DFT results

Q: What does r2SCAN+rVV10 with PBEsol's Born charges and ε∞ give for Ca-substituted Ruddlesden-Popper Sr4Ti3O10 (2 Ca on Sr sites per 2 f.u.) (lowest arrangement found, stress-free, space group Pc, the ideal Ruddlesden-Popper cell's axes a ≤ b, single domain at 0 K and fixed strain) (remark: this method missed its lab check; the Ruddlesden-Popper cell can't hold tilts that may lower it; the cell is polar, so this may be a frozen ferroelectric's response)?
A: The b-axis relative permittivity between −1 and +1 MV/cm is 115, the change in b-axis polarization from 0 to 1 MV/cm, for the stiffer sign of the field is 9.32 μC/cm2, the charged energy density for a b-axis field of 1 MV/cm with the dielectrically stiffer polarity is 4.11 J/cm³, the induced dipole moment per unit volume at 1 MV/cm along the dielectrically softer sense of b is 10.90 μC/cm2 and the stored energy density U under an electric field of 1 MV/cm in the more polarizable sense along b is 5.10 J/cm³.

Q: What does PBEsol give for a BaTiO3-based perovskite alloy with 2 Y on the Ba sublattice and 2 Al on the Ti sublattice per 8 formula units (one quasi-random cell, stress-free, space group Cm, pseudocubic axes a ≤ b ≤ c, single domain at 0 K and fixed strain) (remark: the same calculation in r2SCAN+rVV10 missed its lab check; the cell is polar, so this may be a frozen ferroelectric's response; its symmetry isn't settled)?
A: The b-axis relative permittivity between −1 and +1 MV/cm is 80.4, the change in b-axis polarization from 0 to 1 MV/cm, for the stiffer sign of the field is 6.67 μC/cm2, the charged energy density for a b-axis field of 1 MV/cm with the dielectrically stiffer polarity is 3.19 J/cm³, the induced dipole moment per unit volume at 1 MV/cm along the dielectrically softer sense of b is 7.39 μC/cm2 and the stored energy density U under an electric field of 1 MV/cm in the more polarizable sense along b is 3.61 J/cm³.

Task: estimate the PBEsol result for CaTiO3 perovskite with 1 Zn on Ti sites and 1 oxygen vacancy per 8 f.u. (lowest-energy config. found, stress = 0, SG P1, pseudocubic a ≤ b ≤ c, single domain, 0 K, const. strain) (remark: the same calculation in r2SCAN+rVV10 missed its lab check; the cell is polar, so this may be a frozen ferroelectric's response; r2SCAN+rVV10 overestimates undoped CaTiO3's permittivity).
Answer: b-axis relative permittivity between −1 and +1 MV/cm 128, change in b-axis polarization from 0 to 1 MV/cm, for the stiffer sign of the field 8.29 μC/cm2, charged energy density for a b-axis field of 1 MV/cm with the dielectrically stiffer polarity 3.52 J/cm³, induced dipole moment per unit volume at 1 MV/cm along the dielectrically softer sense of b 14.23 μC/cm2 and stored energy density U under an electric field of 1 MV/cm in the more polarizable sense along b 4.99 J/cm³

Task: estimate the PBEsol result for Sn-substituted Ruddlesden-Popper Sr4Ti3O10 (2 Sn on Ti sites per 2 f.u.) (lowest-energy arrangement found, stress-free, space group P21/c, axes of the ideal Ruddlesden-Popper cell with a ≤ b, single domain at 0 K, clamped strain) (remark: the same calculation in r2SCAN+rVV10 missed its lab check; the Ruddlesden-Popper cell can't hold tilts that may lower it; functionals give different space groups).
Answer: b-axis relative permittivity between −1 and +1 MV/cm 117, ΔPb from 0 to 1 MV/cm (E ∥ b) 10.28 μC/cm2 and energy stored per unit volume in a 1 MV/cm field parallel to b 4.47 J/cm³

Task: estimate the PBEsol result for perovskite CaTiO3 with 2 Gd for Ca and 1 Ca vacancy in 8 formula units (lowest arrangement found, stress-free, space group Pm, pseudocubic axes a ≤ b ≤ c, single domain at 0 K and fixed strain) (remark: the same calculation in r2SCAN+rVV10 missed its lab check; the perovskite cell's tilts and polarity may come from its cation order; the cell is polar, so this may be a frozen ferroelectric's response; r2SCAN+rVV10 overestimates undoped CaTiO3's permittivity).
Answer: large-signal permittivity along a over ±1 MV/cm 104, induced polarization P_ind (1 MV/cm, E ∥ a) 9.08 μC/cm2 and stored energy density at 1 MV/cm along a 4.38 J/cm³

Q: What does PBEsol give for perovskite-type SrHfO3 co-doped on the Hf sublattice with 1 Zn and 2 Ta per 8 formula units (lowest-energy arrangement found, stress-free, space group P-1, pseudocubic axes with a ≤ b ≤ c, single domain at 0 K, clamped strain) (remark: not checked against measurements)?
A: The b-axis relative permittivity between −1 and +1 MV/cm is 36.4, the ΔPb from 0 to 1 MV/cm (E ∥ b) is 3.13 μC/cm2 and the energy stored per unit volume in a 1 MV/cm field parallel to b is 1.56 J/cm³.

Task: estimate the LDA result for rutile TiO2 with 4 Sb_Ti + 1 V_Ti per 16 f.u. (lowest-energy arrangement found, stress-free relaxation, SG C2/m, a ≤ b per the ideal rutile cell, single domain at 0 K with strain fixed) (remark: the same calculation in r2SCAN+rVV10 missed its lab check; the rutile cell can't hold a distortion that may lower it; undoped rutile TiO2 comes out much too soft).
Answer: b-axis relative permittivity between −1 and +1 MV/cm 74.5, ΔPb from 0 to 1 MV/cm (E ∥ b) 6.51 μC/cm2 and energy stored per unit volume in a 1 MV/cm field parallel to b 3.05 J/cm³

Q: What does r2SCAN+rVV10 with PBEsol's Born charges and ε∞ give for a rock-salt MgO supercell with 2 of its 16 Mg atoms replaced by Zn (one quasi-random cell, stress-free, space group Fmmm, pseudocubic axes a ≤ b ≤ c, single domain at 0 K and fixed strain) (remark: not checked against measurements; r2SCAN+rVV10 misses the rise in permittivity seen in real (Be,Mg)O films)?
A: The c-axis relative permittivity between −1 and +1 MV/cm is 10.5, the field-induced polarization at 1 MV/cm along the c axis is 0.84 μC/cm2 and the c-axis energy storage density (ESD) at 1 MV/cm is 0.42 J/cm³.

Task: estimate the LDA result for perovskite CaTiO3 with 1 In for Ti and 1 Nb for Ti in 8 formula units (lowest arrangement found, stress-free, space group P1, pseudocubic axes a ≤ b ≤ c, single domain at 0 K and fixed strain) (remark: the same calculation in r2SCAN+rVV10 missed its lab check; the cell is polar, so this may be a frozen ferroelectric's response; r2SCAN+rVV10 overestimates undoped CaTiO3's permittivity).
Answer: large-signal permittivity along a over ±1 MV/cm 128, change in a-axis polarization from 0 to 1 MV/cm for the field polarity with the smaller response 10.09 μC/cm2, capacitive energy density at an a-axis electric field of 1 MV/cm with the stiffer polarity 4.48 J/cm³, dielectric polarisation induced along a by a 1 MV cm⁻¹ field in the higher-permittivity sense 12.42 μC/cm2 and energy storage density at 1 MV/cm along the a axis, in the softer sense 5.29 J/cm³

Task: estimate the PBEsol result for perovskite BaTiO3 with 4 La for Ba and 4 Ga for Ti in 8 formula units (one quasi-random cell, stress-free, space group Cc, pseudocubic axes a ≤ b ≤ c, single domain at 0 K and fixed strain) (remark: the same calculation in r2SCAN+rVV10 missed its lab check; the cell is polar, so this may be a frozen ferroelectric's response).
Answer: b-axis relative permittivity between −1 and +1 MV/cm 75.4, change in b-axis polarization from 0 to 1 MV/cm, for the stiffer sign of the field 6.11 μC/cm2, charged energy density for a b-axis field of 1 MV/cm with the dielectrically stiffer polarity 2.87 J/cm³, induced dipole moment per unit volume at 1 MV/cm along the dielectrically softer sense of b 7.06 μC/cm2 and stored energy density U under an electric field of 1 MV/cm in the more polarizable sense along b 3.37 J/cm³

Q: What does r2SCAN+rVV10 with PBEsol's Born charges and ε∞ give for Y/P co-substituted anatase TiO2 with 1 Y and 1 P on the Ti sublattice per 16 f.u. (lowest-energy arrangement found, stress-free relaxation, space group Pm, anatase axes a ≤ b, mechanically clamped single domain at 0 K) (remark: this method missed its lab check; the cell is polar, so this may be a frozen ferroelectric's response)?
A: The large-signal permittivity along a over ±1 MV/cm is 60.7, the induced polarization P_ind (1 MV/cm, E ∥ a) is 5.29 μC/cm2 and the stored energy density at 1 MV/cm along a is 2.28 J/cm³.

Task: estimate the r2SCAN+rVV10 with PBEsol's Born charges and ε∞ result for perovskite BaTiO3 with 2 Sr for Ba and 2 Zr for Ti in 8 formula units (one quasi-random cell, stress-free, space group Cm, pseudocubic axes a ≤ b ≤ c, single domain at 0 K and fixed strain) (remark: this method missed its lab check; the cell is polar, so this may be a frozen ferroelectric's response).
Answer: b-axis relative permittivity between −1 and +1 MV/cm 54.6, change in b-axis polarization from 0 to 1 MV/cm, for the stiffer sign of the field 4.19 μC/cm2, charged energy density for a b-axis field of 1 MV/cm with the dielectrically stiffer polarity 2.04 J/cm³, induced dipole moment per unit volume at 1 MV/cm along the dielectrically softer sense of b 5.30 μC/cm2 and stored energy density U under an electric field of 1 MV/cm in the more polarizable sense along b 2.82 J/cm³